With Boltzmann equation in PET-MAD, on a structure that the potential relaxed and DFT didn't, we obtain for LaY$_{3}$Rh$_{4}$Te$_{4}$ [No. 215] (temperature: 300) an average lattice thermal conductivity at 300 K from the Boltzmann transport equation with a machine-learned potential of 3.02 W/(m K), a maximum directional lattice thermal conductivity κ$_{lat}$ at T = 300 K (BTE with MLIP force constants) of 3.02 W/(m K), a lowest directional lattice thermal conductivity at 300 K from the Boltzmann transport equation with a machine-learning interatomic potential of 3.02 W/(m K), a κ$_{L}$ anisotropy (max/min) at 300 K from the phonon BTE with an ML potential of 1.00, a Tr(κ$_{L}$)/3 of the isotope-pure crystal at 300 K from the phonon Boltzmann equation with an ML interatomic potential of 3.04 W/(m K) and an average fractional linewidth Γ/ω at T = 300 K from the phonon BTE with an ML potential of 1.39 %. With Boltzmann equation in PET-MAD, on a structure that the potential relaxed and DFT didn't, we obtain for KSrBi [No. 194] (temperature: 300) an average lattice thermal conductivity at 300 K from the Boltzmann transport equation with a machine-learned potential of 1.87 W/(m K), a maximum directional lattice thermal conductivity κ$_{lat}$ at T = 300 K (BTE with MLIP force constants) of 2.12 W/(m K), a lowest directional lattice thermal conductivity at 300 K from the Boltzmann transport equation with a machine-learning interatomic potential of 1.75 W/(m K), a κ$_{L}$ anisotropy (max/min) at 300 K from the phonon BTE with an ML potential of 1.21, a Tr(κ$_{L}$)/3 of the isotope-pure crystal at 300 K from the phonon Boltzmann equation with an ML interatomic potential of 1.88 W/(m K) and an average fractional linewidth Γ/ω at T = 300 K from the phonon BTE with an ML potential of 1.93 %. Calculations on ordered InAs$_{0.2}$P$_{0.8}$ [No. 119] (temperature: 300) with Boltzmann equation in PET-MAD, on a structure that the potential relaxed and DFT didn't yield an average lattice thermal conductivity at 300 K from the Boltzmann transport equation with a machine-learned potential of 33.15 W/(m K), a maximum directional lattice thermal conductivity κ$_{lat}$ at T = 300 K (BTE with MLIP force constants) of 37.44 W/(m K), a lowest directional lattice thermal conductivity at 300 K from the Boltzmann transport equation with a machine-learning interatomic potential of 24.58 W/(m K), a κ$_{L}$ anisotropy (max/min) at 300 K from the phonon BTE with an ML potential of 1.52, a Tr(κ$_{L}$)/3 of the isotope-pure crystal at 300 K from the phonon Boltzmann equation with an ML interatomic potential of 33.26 W/(m K) and an average fractional linewidth Γ/ω at T = 300 K from the phonon BTE with an ML potential of 0.60 %. With Boltzmann equation in PET-OMat, on a structure that the potential relaxed and DFT didn't, we obtain for Fe$_{2}$GeO$_{5}$ [No. 44] (temperature: 300) an average lattice thermal conductivity at 300 K from the Boltzmann transport equation with a machine-learned potential of 14.93 W/(m K), a maximum directional lattice thermal conductivity κ$_{lat}$ at T = 300 K (BTE with MLIP force constants) of 27.40 W/(m K), a lowest directional lattice thermal conductivity at 300 K from the Boltzmann transport equation with a machine-learning interatomic potential of 8.68 W/(m K), a κ$_{L}$ anisotropy (max/min) at 300 K from the phonon BTE with an ML potential of 3.16, a Tr(κ$_{L}$)/3 of the isotope-pure crystal at 300 K from the phonon Boltzmann equation with an ML interatomic potential of 15.23 W/(m K) and an average fractional linewidth Γ/ω at T = 300 K from the phonon BTE with an ML potential of 1.49 %. With Boltzmann equation in PET-MAD, on a structure that the potential relaxed and DFT didn't, we obtain for aluminum orthoarsenate [No. 65] (temperature: 300, grain: 20) an average lattice thermal conductivity at 300 K from the Boltzmann transport equation with a machine-learned potential of 45.19 W/(m K), a maximum directional lattice thermal conductivity κ$_{lat}$ at T = 300 K (BTE with MLIP force constants) of 63.06 W/(m K), a lowest directional lattice thermal conductivity at 300 K from the Boltzmann transport equation with a machine-learning interatomic potential of 24.57 W/(m K), a κ$_{L}$ anisotropy (max/min) at 300 K from the phonon BTE with an ML potential of 2.57, a Tr(κ$_{L}$)/3 of the isotope-pure crystal at 300 K from the phonon Boltzmann equation with an ML interatomic potential of 45.29 W/(m K) and an average fractional linewidth Γ/ω at T = 300 K from the phonon BTE with an ML potential of 0.83 %. With Boltzmann equation in PET-MAD, on a structure that the potential relaxed and DFT didn't, we obtain for Mg$_{2}$BeN$_{2}$ [No. 166] (temperature: 300, grain: 20) an average lattice thermal conductivity at 300 K from the Boltzmann transport equation with a machine-learned potential of 43.12 W/(m K), a maximum directional lattice thermal conductivity κ$_{lat}$ at T = 300 K (BTE with MLIP force constants) of 43.40 W/(m K), a lowest directional lattice thermal conductivity at 300 K from the Boltzmann transport equation with a machine-learning interatomic potential of 42.98 W/(m K), a κ$_{L}$ anisotropy (max/min) at 300 K from the phonon BTE with an ML potential of 1.01, a Tr(κ$_{L}$)/3 of the isotope-pure crystal at 300 K from the phonon Boltzmann equation with an ML interatomic potential of 45.67 W/(m K) and an average fractional linewidth Γ/ω at T = 300 K from the phonon BTE with an ML potential of 0.57 %. With Boltzmann equation in PET-MAD, on a structure that the potential relaxed and DFT didn't, we obtain for Y2TeSe2 [Immm] (temperature: 300) an average lattice thermal conductivity at 300 K from the Boltzmann transport equation with a machine-learned potential of 3.67 W/(m K), a maximum directional lattice thermal conductivity κ$_{lat}$ at T = 300 K (BTE with MLIP force constants) of 4.56 W/(m K), a lowest directional lattice thermal conductivity at 300 K from the Boltzmann transport equation with a machine-learning interatomic potential of 2.21 W/(m K), a κ$_{L}$ anisotropy (max/min) at 300 K from the phonon BTE with an ML potential of 2.06, a Tr(κ$_{L}$)/3 of the isotope-pure crystal at 300 K from the phonon Boltzmann equation with an ML interatomic potential of 3.71 W/(m K) and an average fractional linewidth Γ/ω at T = 300 K from the phonon BTE with an ML potential of 4.38 %. With Boltzmann equation in PET-MAD, on a structure that the potential relaxed and DFT didn't, we obtain for KNbO2 [P63/mmc] (temperature: 300) an average lattice thermal conductivity at 300 K from the Boltzmann transport equation with a machine-learned potential of 28.76 W/(m K), a maximum directional lattice thermal conductivity κ$_{lat}$ at T = 300 K (BTE with MLIP force constants) of 38.44 W/(m K), a lowest directional lattice thermal conductivity at 300 K from the Boltzmann transport equation with a machine-learning interatomic potential of 9.39 W/(m K), a κ$_{L}$ anisotropy (max/min) at 300 K from the phonon BTE with an ML potential of 4.09, a Tr(κ$_{L}$)/3 of the isotope-pure crystal at 300 K from the phonon Boltzmann equation with an ML interatomic potential of 29.43 W/(m K) and an average fractional linewidth Γ/ω at T = 300 K from the phonon BTE with an ML potential of 0.56 %. With Boltzmann equation in PET-MAD, on a structure that the potential relaxed and DFT didn't, we obtain for BaAs2O6 [C2/c] (temperature: 300) an average lattice thermal conductivity at 300 K from the Boltzmann transport equation with a machine-learned potential of 1.90 W/(m K), a maximum directional lattice thermal conductivity κ$_{lat}$ at T = 300 K (BTE with MLIP force constants) of 2.52 W/(m K), a lowest directional lattice thermal conductivity at 300 K from the Boltzmann transport equation with a machine-learning interatomic potential of 1.40 W/(m K), a κ$_{L}$ anisotropy (max/min) at 300 K from the phonon BTE with an ML potential of 1.80, a Tr(κ$_{L}$)/3 of the isotope-pure crystal at 300 K from the phonon Boltzmann equation with an ML interatomic potential of 1.90 W/(m K) and an average fractional linewidth Γ/ω at T = 300 K from the phonon BTE with an ML potential of 2.90 %. Calculations on CsCu$_{3}$In$_{6}$SiTe$_{13}$ [No. 146] (temperature: 300) with Boltzmann equation in PET-MAD, on a structure that the potential relaxed and DFT didn't yield an average lattice thermal conductivity at 300 K from the Boltzmann transport equation with a machine-learned potential of 0.99 W/(m K), a maximum directional lattice thermal conductivity κ$_{lat}$ at T = 300 K (BTE with MLIP force constants) of 1.00 W/(m K), a lowest directional lattice thermal conductivity at 300 K from the Boltzmann transport equation with a machine-learning interatomic potential of 0.96 W/(m K), a κ$_{L}$ anisotropy (max/min) at 300 K from the phonon BTE with an ML potential of 1.04, a Tr(κ$_{L}$)/3 of the isotope-pure crystal at 300 K from the phonon Boltzmann equation with an ML interatomic potential of 0.99 W/(m K) and an average fractional linewidth Γ/ω at T = 300 K from the phonon BTE with an ML potential of 1.60 %. With Boltzmann equation in PET-MAD, on a structure that the potential relaxed and DFT didn't, we obtain for TlScTe2 [P63/mmc] (temperature: 300) an average lattice thermal conductivity at 300 K from the Boltzmann transport equation with a machine-learned potential of 1.12 W/(m K), a maximum directional lattice thermal conductivity κ$_{lat}$ at T = 300 K (BTE with MLIP force constants) of 1.36 W/(m K), a lowest directional lattice thermal conductivity at 300 K from the Boltzmann transport equation with a machine-learning interatomic potential of 0.65 W/(m K), a κ$_{L}$ anisotropy (max/min) at 300 K from the phonon BTE with an ML potential of 2.10, a Tr(κ$_{L}$)/3 of the isotope-pure crystal at 300 K from the phonon Boltzmann equation with an ML interatomic potential of 1.12 W/(m K) and an average fractional linewidth Γ/ω at T = 300 K from the phonon BTE with an ML potential of 3.88 %. With Boltzmann equation in PET-MAD, on a structure that the potential relaxed and DFT didn't, we obtain for KZnGa$_{2}$Si$_{2}$AsSe$_{2}$ [No. 156] (temperature: 300) an average lattice thermal conductivity at 300 K from the Boltzmann transport equation with a machine-learned potential of 5.43 W/(m K), a maximum directional lattice thermal conductivity κ$_{lat}$ at T = 300 K (BTE with MLIP force constants) of 7.27 W/(m K), a lowest directional lattice thermal conductivity at 300 K from the Boltzmann transport equation with a machine-learning interatomic potential of 1.76 W/(m K), a κ$_{L}$ anisotropy (max/min) at 300 K from the phonon BTE with an ML potential of 4.13, a Tr(κ$_{L}$)/3 of the isotope-pure crystal at 300 K from the phonon Boltzmann equation with an ML interatomic potential of 5.67 W/(m K) and an average fractional linewidth Γ/ω at T = 300 K from the phonon BTE with an ML potential of 1.08 %. Calculations on Al$_{2}$GeTe [No. 122] (temperature: 300) with Boltzmann equation in PET-MAD, on a structure that the potential relaxed and DFT didn't yield an average lattice thermal conductivity at 300 K from the Boltzmann transport equation with a machine-learned potential of 26.15 W/(m K), a maximum directional lattice thermal conductivity κ$_{lat}$ at T = 300 K (BTE with MLIP force constants) of 26.81 W/(m K), a lowest directional lattice thermal conductivity at 300 K from the Boltzmann transport equation with a machine-learning interatomic potential of 24.81 W/(m K), a κ$_{L}$ anisotropy (max/min) at 300 K from the phonon BTE with an ML potential of 1.08, a Tr(κ$_{L}$)/3 of the isotope-pure crystal at 300 K from the phonon Boltzmann equation with an ML interatomic potential of 27.65 W/(m K) and an average fractional linewidth Γ/ω at T = 300 K from the phonon BTE with an ML potential of 0.67 %. With Boltzmann equation in PET-MAD, on a structure that the potential relaxed and DFT didn't, we obtain for strontium metaantimonate [No. 162] (temperature: 300) an average lattice thermal conductivity at 300 K from the Boltzmann transport equation with a machine-learned potential of 10.66 W/(m K), a maximum directional lattice thermal conductivity κ$_{lat}$ at T = 300 K (BTE with MLIP force constants) of 13.53 W/(m K), a lowest directional lattice thermal conductivity at 300 K from the Boltzmann transport equation with a machine-learning interatomic potential of 4.93 W/(m K), a κ$_{L}$ anisotropy (max/min) at 300 K from the phonon BTE with an ML potential of 2.75, a Tr(κ$_{L}$)/3 of the isotope-pure crystal at 300 K from the phonon Boltzmann equation with an ML interatomic potential of 10.72 W/(m K) and an average fractional linewidth Γ/ω at T = 300 K from the phonon BTE with an ML potential of 0.93 %. With Boltzmann equation in PET-MAD, on a structure that the potential relaxed and DFT didn't, we obtain for CsZnSbTe$_{3}$ [No. 11] (temperature: 300) an average lattice thermal conductivity at 300 K from the Boltzmann transport equation with a machine-learned potential of 0.59 W/(m K), a maximum directional lattice thermal conductivity κ$_{lat}$ at T = 300 K (BTE with MLIP force constants) of 1.01 W/(m K), a lowest directional lattice thermal conductivity at 300 K from the Boltzmann transport equation with a machine-learning interatomic potential of 0.30 W/(m K), a κ$_{L}$ anisotropy (max/min) at 300 K from the phonon BTE with an ML potential of 3.34, a Tr(κ$_{L}$)/3 of the isotope-pure crystal at 300 K from the phonon Boltzmann equation with an ML interatomic potential of 0.60 W/(m K) and an average fractional linewidth Γ/ω at T = 300 K from the phonon BTE with an ML potential of 4.20 %. With Boltzmann equation in PET-OMAD, on a structure that the potential relaxed and DFT didn't, we obtain for tungsten(IV) telluride [No. 194] (temperature: 300, grain: 50) an average lattice thermal conductivity at 300 K from the Boltzmann transport equation with a machine-learned potential of 20.97 W/(m K), a maximum directional lattice thermal conductivity κ$_{lat}$ at T = 300 K (BTE with MLIP force constants) of 30.79 W/(m K), a lowest directional lattice thermal conductivity at 300 K from the Boltzmann transport equation with a machine-learning interatomic potential of 1.33 W/(m K), a κ$_{L}$ anisotropy (max/min) at 300 K from the phonon BTE with an ML potential of 23.24, a Tr(κ$_{L}$)/3 of the isotope-pure crystal at 300 K from the phonon Boltzmann equation with an ML interatomic potential of 21.87 W/(m K) and an average fractional linewidth Γ/ω at T = 300 K from the phonon BTE with an ML potential of 0.33 %. With Boltzmann equation in PET-MAD, on a structure that the potential relaxed and DFT didn't, we obtain for Sc$_{4}$C$_{3}$ [No. 220] (temperature: 300) an average lattice thermal conductivity at 300 K from the Boltzmann transport equation with a machine-learned potential of 11.31 W/(m K), a maximum directional lattice thermal conductivity κ$_{lat}$ at T = 300 K (BTE with MLIP force constants) of 11.31 W/(m K), a lowest directional lattice thermal conductivity at 300 K from the Boltzmann transport equation with a machine-learning interatomic potential of 11.31 W/(m K), a κ$_{L}$ anisotropy (max/min) at 300 K from the phonon BTE with an ML potential of 1.00, a Tr(κ$_{L}$)/3 of the isotope-pure crystal at 300 K from the phonon Boltzmann equation with an ML interatomic potential of 11.32 W/(m K) and an average fractional linewidth Γ/ω at T = 300 K from the phonon BTE with an ML potential of 0.98 %. With Boltzmann equation in PET-MAD, on a structure that the potential relaxed and DFT didn't, we obtain for NaGeN [P63mc] (temperature: 300) an average lattice thermal conductivity at 300 K from the Boltzmann transport equation with a machine-learned potential of 20.05 W/(m K), a maximum directional lattice thermal conductivity κ$_{lat}$ at T = 300 K (BTE with MLIP force constants) of 27.85 W/(m K), a lowest directional lattice thermal conductivity at 300 K from the Boltzmann transport equation with a machine-learning interatomic potential of 4.45 W/(m K), a κ$_{L}$ anisotropy (max/min) at 300 K from the phonon BTE with an ML potential of 6.26, a Tr(κ$_{L}$)/3 of the isotope-pure crystal at 300 K from the phonon Boltzmann equation with an ML interatomic potential of 22.42 W/(m K) and an average fractional linewidth Γ/ω at T = 300 K from the phonon BTE with an ML potential of 1.08 %. Experiment gives MgO (Fm-3m) a thermal conductivity of 36 W/(m K) (filler material). With Boltzmann equation in PET-MAD, on a structure that the potential relaxed and DFT didn't, we obtain for magnesium monoxide [No. 225] (temperature: 300, grain: 20) an average lattice thermal conductivity at 300 K from the Boltzmann transport equation with a machine-learned potential of 53.26 W/(m K), a maximum directional lattice thermal conductivity κ$_{lat}$ at T = 300 K (BTE with MLIP force constants) of 53.26 W/(m K), a lowest directional lattice thermal conductivity at 300 K from the Boltzmann transport equation with a machine-learning interatomic potential of 53.26 W/(m K), a κ$_{L}$ anisotropy (max/min) at 300 K from the phonon BTE with an ML potential of 1.00, a Tr(κ$_{L}$)/3 of the isotope-pure crystal at 300 K from the phonon Boltzmann equation with an ML interatomic potential of 61.82 W/(m K) and an average fractional linewidth Γ/ω at T = 300 K from the phonon BTE with an ML potential of 0.70 %. Calculations on RbNaAl2Bi3Sb5 [Pmn21] (temperature: 300) with Boltzmann equation in PET-MAD, on a structure that the potential relaxed and DFT didn't yield an average lattice thermal conductivity at 300 K from the Boltzmann transport equation with a machine-learned potential of 0.61 W/(m K), a maximum directional lattice thermal conductivity κ$_{lat}$ at T = 300 K (BTE with MLIP force constants) of 1.17 W/(m K), a lowest directional lattice thermal conductivity at 300 K from the Boltzmann transport equation with a machine-learning interatomic potential of 0.32 W/(m K), a κ$_{L}$ anisotropy (max/min) at 300 K from the phonon BTE with an ML potential of 3.60, a Tr(κ$_{L}$)/3 of the isotope-pure crystal at 300 K from the phonon Boltzmann equation with an ML interatomic potential of 0.61 W/(m K) and an average fractional linewidth Γ/ω at T = 300 K from the phonon BTE with an ML potential of 3.93 %. Calculations on Li$_{2}$ZnTiO$_{4}$ [No. 121] (temperature: 300) with Boltzmann equation in PET-MAD, on a structure that the potential relaxed and DFT didn't yield an average lattice thermal conductivity at 300 K from the Boltzmann transport equation with a machine-learned potential of 16.72 W/(m K), a maximum directional lattice thermal conductivity κ$_{lat}$ at T = 300 K (BTE with MLIP force constants) of 19.96 W/(m K), a lowest directional lattice thermal conductivity at 300 K from the Boltzmann transport equation with a machine-learning interatomic potential of 10.25 W/(m K), a κ$_{L}$ anisotropy (max/min) at 300 K from the phonon BTE with an ML potential of 1.95, a Tr(κ$_{L}$)/3 of the isotope-pure crystal at 300 K from the phonon Boltzmann equation with an ML interatomic potential of 17.68 W/(m K) and an average fractional linewidth Γ/ω at T = 300 K from the phonon BTE with an ML potential of 1.05 %. Calculations on Rb2UMoSb2O12 [P21] (temperature: 300) with Boltzmann equation in PET-OMat, on a structure that the potential relaxed and DFT didn't yield an average lattice thermal conductivity at 300 K from the Boltzmann transport equation with a machine-learned potential of 1.14 W/(m K), a maximum directional lattice thermal conductivity κ$_{lat}$ at T = 300 K (BTE with MLIP force constants) of 1.20 W/(m K), a lowest directional lattice thermal conductivity at 300 K from the Boltzmann transport equation with a machine-learning interatomic potential of 1.09 W/(m K), a κ$_{L}$ anisotropy (max/min) at 300 K from the phonon BTE with an ML potential of 1.10, a Tr(κ$_{L}$)/3 of the isotope-pure crystal at 300 K from the phonon Boltzmann equation with an ML interatomic potential of 1.14 W/(m K) and an average fractional linewidth Γ/ω at T = 300 K from the phonon BTE with an ML potential of 5.10 %. With Boltzmann equation in PET-MAD, on a structure that the potential relaxed and DFT didn't, we obtain for CsScBr4 [P21/c] (temperature: 300) an average lattice thermal conductivity at 300 K from the Boltzmann transport equation with a machine-learned potential of 0.28 W/(m K), a maximum directional lattice thermal conductivity κ$_{lat}$ at T = 300 K (BTE with MLIP force constants) of 0.44 W/(m K), a lowest directional lattice thermal conductivity at 300 K from the Boltzmann transport equation with a machine-learning interatomic potential of 0.15 W/(m K), a κ$_{L}$ anisotropy (max/min) at 300 K from the phonon BTE with an ML potential of 3.00, a Tr(κ$_{L}$)/3 of the isotope-pure crystal at 300 K from the phonon Boltzmann equation with an ML interatomic potential of 0.28 W/(m K) and an average fractional linewidth Γ/ω at T = 300 K from the phonon BTE with an ML potential of 6.74 %. With Boltzmann equation in PET-MAD, on a structure that the potential relaxed and DFT didn't, we obtain for K$_{4}$LiAlO$_{4}$ [No. 61] (temperature: 300) an average lattice thermal conductivity at 300 K from the Boltzmann transport equation with a machine-learned potential of 0.85 W/(m K), a maximum directional lattice thermal conductivity κ$_{lat}$ at T = 300 K (BTE with MLIP force constants) of 0.99 W/(m K), a lowest directional lattice thermal conductivity at 300 K from the Boltzmann transport equation with a machine-learning interatomic potential of 0.75 W/(m K), a κ$_{L}$ anisotropy (max/min) at 300 K from the phonon BTE with an ML potential of 1.32, a Tr(κ$_{L}$)/3 of the isotope-pure crystal at 300 K from the phonon Boltzmann equation with an ML interatomic potential of 0.85 W/(m K) and an average fractional linewidth Γ/ω at T = 300 K from the phonon BTE with an ML potential of 7.20 %. Calculations on Be$_{2}$GeO$_{4}$ [No. 148] (temperature: 300) with Boltzmann equation in PET-MAD, on a structure that the potential relaxed and DFT didn't yield an average lattice thermal conductivity at 300 K from the Boltzmann transport equation with a machine-learned potential of 29.94 W/(m K), a maximum directional lattice thermal conductivity κ$_{lat}$ at T = 300 K (BTE with MLIP force constants) of 38.23 W/(m K), a lowest directional lattice thermal conductivity at 300 K from the Boltzmann transport equation with a machine-learning interatomic potential of 25.80 W/(m K), a κ$_{L}$ anisotropy (max/min) at 300 K from the phonon BTE with an ML potential of 1.48, a Tr(κ$_{L}$)/3 of the isotope-pure crystal at 300 K from the phonon Boltzmann equation with an ML interatomic potential of 31.43 W/(m K) and an average fractional linewidth Γ/ω at T = 300 K from the phonon BTE with an ML potential of 0.41 %. With Boltzmann equation in PET-MAD, on a structure that the potential relaxed and DFT didn't, we obtain for Sr$_{2}$Si$_{5}$N$_{8}$ [No. 9] (temperature: 300) an average lattice thermal conductivity at 300 K from the Boltzmann transport equation with a machine-learned potential of 8.52 W/(m K), a Tr(κ$_{L}$)/3 of the isotope-pure crystal at 300 K from the phonon Boltzmann equation with an ML interatomic potential of 8.59 W/(m K), an average fractional linewidth Γ/ω at T = 300 K from the phonon BTE with an ML potential of 0.76 %, a relative weight of the Wigner coherence term in κ$_{lat}$ at 300 K (BTE with an ML interatomic potential) of 5.58 %, a Γ$_{4ph}$/Γ$_{total}$ of heat-carrying modes (300 K, BTE, ML potential) of 2.8 % and a Λ$_{50}$ at 300 K (phonon BTE, MLIP) of 68.8 nm. Calculations on BaZn$_{2}$P$_{2}$ [No. 164] (temperature: 300) with Boltzmann equation in PET-MAD, on a structure that the potential relaxed and DFT didn't yield an average lattice thermal conductivity at 300 K from the Boltzmann transport equation with a machine-learned potential of 6.75 W/(m K), a maximum directional lattice thermal conductivity κ$_{lat}$ at T = 300 K (BTE with MLIP force constants) of 6.75 W/(m K), a lowest directional lattice thermal conductivity at 300 K from the Boltzmann transport equation with a machine-learning interatomic potential of 6.75 W/(m K), a κ$_{L}$ anisotropy (max/min) at 300 K from the phonon BTE with an ML potential of 1.00, a Tr(κ$_{L}$)/3 of the isotope-pure crystal at 300 K from the phonon Boltzmann equation with an ML interatomic potential of 6.97 W/(m K) and an average fractional linewidth Γ/ω at T = 300 K from the phonon BTE with an ML potential of 2.02 %. Calculations on Cs2TlCuGeTe4 [P212121] (temperature: 300) with Boltzmann equation in PET-MAD, on a structure that the potential relaxed and DFT didn't yield an average lattice thermal conductivity at 300 K from the Boltzmann transport equation with a machine-learned potential of 0.20 W/(m K), a maximum directional lattice thermal conductivity κ$_{lat}$ at T = 300 K (BTE with MLIP force constants) of 0.23 W/(m K), a lowest directional lattice thermal conductivity at 300 K from the Boltzmann transport equation with a machine-learning interatomic potential of 0.17 W/(m K), a κ$_{L}$ anisotropy (max/min) at 300 K from the phonon BTE with an ML potential of 1.33, a Tr(κ$_{L}$)/3 of the isotope-pure crystal at 300 K from the phonon Boltzmann equation with an ML interatomic potential of 0.20 W/(m K) and an average fractional linewidth Γ/ω at T = 300 K from the phonon BTE with an ML potential of 7.06 %. With Boltzmann equation in PET-MAD, on a structure that the potential relaxed and DFT didn't, we obtain for LiIrGe [No. 107] (temperature: 300) an average lattice thermal conductivity at 300 K from the Boltzmann transport equation with a machine-learned potential of 5.81 W/(m K), a maximum directional lattice thermal conductivity κ$_{lat}$ at T = 300 K (BTE with MLIP force constants) of 5.88 W/(m K), a lowest directional lattice thermal conductivity at 300 K from the Boltzmann transport equation with a machine-learning interatomic potential of 5.67 W/(m K), a κ$_{L}$ anisotropy (max/min) at 300 K from the phonon BTE with an ML potential of 1.04, a Tr(κ$_{L}$)/3 of the isotope-pure crystal at 300 K from the phonon Boltzmann equation with an ML interatomic potential of 6.03 W/(m K) and an average fractional linewidth Γ/ω at T = 300 K from the phonon BTE with an ML potential of 1.07 %. With Boltzmann equation in PET-MAD, on a structure that the potential relaxed and DFT didn't, we obtain for NiPdO$_{2}$ [No. 47] (temperature: 300) (remark: without scattering by electrons) an average lattice thermal conductivity at 300 K from the Boltzmann transport equation with a machine-learned potential of 108.87 W/(m K), a maximum directional lattice thermal conductivity κ$_{lat}$ at T = 300 K (BTE with MLIP force constants) of 128.54 W/(m K), a lowest directional lattice thermal conductivity at 300 K from the Boltzmann transport equation with a machine-learning interatomic potential of 98.96 W/(m K), a κ$_{L}$ anisotropy (max/min) at 300 K from the phonon BTE with an ML potential of 1.30, a Tr(κ$_{L}$)/3 of the isotope-pure crystal at 300 K from the phonon Boltzmann equation with an ML interatomic potential of 125.83 W/(m K) and a κ$_{ph}$(300 K) along a from Boltzmann transport with a machine-learned force field of 128.54 W/(m K). With Boltzmann equation in PET-MAD, on a structure that the potential relaxed and DFT didn't, we obtain for CuRhO2 [P63/mmc] (temperature: 300, grain: 1000) an average lattice thermal conductivity at 300 K from the Boltzmann transport equation with a machine-learned potential of 62.98 W/(m K), a maximum directional lattice thermal conductivity κ$_{lat}$ at T = 300 K (BTE with MLIP force constants) of 66.99 W/(m K), a lowest directional lattice thermal conductivity at 300 K from the Boltzmann transport equation with a machine-learning interatomic potential of 54.97 W/(m K), a κ$_{L}$ anisotropy (max/min) at 300 K from the phonon BTE with an ML potential of 1.22, a Tr(κ$_{L}$)/3 of the isotope-pure crystal at 300 K from the phonon Boltzmann equation with an ML interatomic potential of 64.70 W/(m K) and an average fractional linewidth Γ/ω at T = 300 K from the phonon BTE with an ML potential of 1.10 %. With Boltzmann equation in PET-MAD, on a structure that the potential relaxed and DFT didn't, we obtain for LuVIr$_{2}$SbAs [No. 115] (temperature: 300) an average lattice thermal conductivity at 300 K from the Boltzmann transport equation with a machine-learned potential of 5.26 W/(m K), a maximum directional lattice thermal conductivity κ$_{lat}$ at T = 300 K (BTE with MLIP force constants) of 5.60 W/(m K), a lowest directional lattice thermal conductivity at 300 K from the Boltzmann transport equation with a machine-learning interatomic potential of 4.59 W/(m K), a κ$_{L}$ anisotropy (max/min) at 300 K from the phonon BTE with an ML potential of 1.22, a Tr(κ$_{L}$)/3 of the isotope-pure crystal at 300 K from the phonon Boltzmann equation with an ML interatomic potential of 5.27 W/(m K) and an average fractional linewidth Γ/ω at T = 300 K from the phonon BTE with an ML potential of 1.13 %.